1. Y2NiPtSb2 [P-4m2]: HSEsol (remark: doubtful: it includes the strain energy of another functional's geometry) energy of mixing from YNiSb and YPtSb in the F-43m structure 13.89 meV/atom